{"compound": "Mn2Co3Ni3", "space_group": "P-4m2", "method": "GGA-PBE", "average DOS within approximately ±0.2 eV of the Fermi level [states/eV per atom]": 1.347, "spin polarization around the Fermi energy [%]": 20.53, "largest on-site spin moment [Bohr magnetons]": 2.611}
{"compound": "MoCrC2", "space_group": "P63/mmc, hexagonal", "system": "+1% (0001) biaxial strain, out-of-plane dimension fixed", "method": "GGA-PBEsol", "remark": "doubtful: the average over energy may be far from the value at the Fermi level itself, and can even change the other way", "average DOS within approximately ±0.2 eV of the Fermi level [states/eV per atom]": 0.322}
{"compound": "CeLaH4", "space_group": "R-3m", "method": "r²SCAN", "average DOS within approximately ±0.2 eV of the Fermi level [states/eV per atom]": 0.428, "spin polarization around the Fermi energy [%]": 30.99, "largest on-site spin moment [Bohr magnetons]": 0.925}
{"compound": "ZrN (zirconium nitride)", "space_group": "P63/mmc, hexagonal", "method": "r²SCAN", "average DOS within approximately ±0.2 eV of the Fermi level [states/eV per atom]": 0.264}
{"compound": "rutile niobium dioxide", "method": "DFT-LDA", "average DOS within approximately ±0.2 eV of the Fermi level [states/eV per atom]": 0.492}
{"compound": "AlBAs2", "space_group": "P-3m1", "method": "DFT-LDA", "average DOS within approximately ±0.2 eV of the Fermi level [states/eV per atom]": 0.328}
{"compound": "HfNb2CN2", "space_group": "P3m1, trigonal", "system": "(0001)-plane biaxial strain: +3%", "method": "GGA-PBE", "average DOS within approximately ±0.2 eV of the Fermi level [states/eV per atom]": 0.388}
{"compound": "CoSn", "space_group": "Pm-3m, cubic", "method": "GGA-PBEsol", "average DOS within approximately ±0.2 eV of the Fermi level [states/eV per atom]": 1.004, "Fermi-surface average of v_F [10⁵ m/s]": 2.380, "spin polarization around the Fermi energy [%]": -61.46, "G_H [GPa]": 17.60, "modulus of elasticity (Hill average) [GPa]": 50.64, "elastic tensor component C11 [GPa]": 151.8}
{"compound": "MoCoNiSi6", "space_group": "I4mm, tetragonal", "system": "(001)-plane biaxial strain: +3%", "method": "DFT-LDA", "average DOS within approximately ±0.2 eV of the Fermi level [states/eV per atom]": 0.387}
{"compound": "SnP", "space_group": "Fm-3m", "system": "on the lattice of SnAs", "method": "revTPSS", "average DOS within approximately ±0.2 eV of the Fermi level [states/eV per atom]": 0.355, "Fermi-surface average of v_F [10⁵ m/s]": 12.91}
{"compound": "IrAs", "space_group": "P63/mmc, hexagonal", "system": "using the CoAs cell parameters", "method": "DFT-LDA", "average DOS within approximately ±0.2 eV of the Fermi level [states/eV per atom]": 0.406, "Fermi-surface average of v_F [10⁵ m/s]": 8.316}
{"compound": "HfTa3Al2C2", "space_group": "P3m1, trigonal", "method": "r2SCAN+rVV10", "average DOS within approximately ±0.2 eV of the Fermi level [states/eV per atom]": 0.304}
{"compound": "Mo4PtNi3", "space_group": "P4/mmm", "method": "GGA-PBE", "average DOS within approximately ±0.2 eV of the Fermi level [states/eV per atom]": 0.900}
{"compound": "AgAl", "space_group": "Pmmn, orthorhombic", "method": "DFT-LDA", "average DOS within approximately ±0.2 eV of the Fermi level [states/eV per atom]": 0.248, "Fermi-surface average of v_F [10⁵ m/s]": 9.137}
{"compound": "LiAg2In", "space_group": "Fm-3m, cubic", "system": "using the LiAg2Ge cell parameters", "method": "GGA-PBE", "average DOS within approximately ±0.2 eV of the Fermi level [states/eV per atom]": 0.263, "Fermi-surface average of v_F [10⁵ m/s]": 12.88}
{"compound": "Si3CGe2", "space_group": "P3m1", "method": "DFT-LDA", "average DOS within approximately ±0.2 eV of the Fermi level [states/eV per atom]": 0.134}
{"compound": "RhPt", "space_group": "P4/mmm", "system": "+0.8% biaxial strain in the (110) plane", "method": "PBEsol+SOC", "average DOS within approximately ±0.2 eV of the Fermi level [states/eV per atom]": 1.595}
{"compound": "WC-type VN", "space_group": "P-6m2", "system": "+2% uniaxial strain along [1-100]", "method": "GGA-PBEsol", "average DOS within approximately ±0.2 eV of the Fermi level [states/eV per atom]": 0.163, "strain-induced change in total energy [meV atom⁻¹]": 5.897, "uniaxial stress (+ tensile, − compressive) [GPa]": 11.44}
{"compound": "HfSnS4", "space_group": "Cmmm", "method": "GGA-PBEsol", "average DOS within approximately ±0.2 eV of the Fermi level [states/eV per atom]": 0.072}
{"compound": "VTa3Si4", "space_group": "Pmm2", "system": "on the lattice of HfTa3Si4", "method": "DFT-LDA", "average DOS within approximately ±0.2 eV of the Fermi level [states/eV per atom]": 0.467}
{"compound": "Cr2PBi", "space_group": "P-6m2", "method": "r2SCAN+rVV10", "average DOS within approximately ±0.2 eV of the Fermi level [states/eV per atom]": 0.474, "Fermi-surface average of v_F [10⁵ m/s]": 4.082, "spin polarization around the Fermi energy [%]": 12.65, "largest on-site spin moment [Bohr magnetons]": 3.365}
{"compound": "CoAuBi4", "space_group": "C2/m, monoclinic", "method": "vdW-DF2", "average DOS within approximately ±0.2 eV of the Fermi level [states/eV per atom]": 0.764}
{"compound": "Pd2Ge", "space_group": "P63/mmc, hexagonal", "system": "at p = 6 GPa", "method": "GGA-PBE", "average DOS within approximately ±0.2 eV of the Fermi level [states/eV per atom]": 0.490}
{"compound": "Pb2GeGa5", "space_group": "P3m1, trigonal", "method": "GGA-PBEsol", "average DOS within approximately ±0.2 eV of the Fermi level [states/eV per atom]": 0.421}